Computed values

According to r2SCAN+rVV10, wurtzite GaN containing 8.33 at.% lutetium relative to total cations ((0001) monodomain film, in-plane biaxial strain +2%, a single quasi-random Ga₄₄Lu₄N₄₈ configuration) (remark: not checked against measurements) has a C11 of 301 GPa, a C12 of 111 GPa, a C13 of 100 GPa, a C33 of 305 GPa and a C44 of 93 GPa.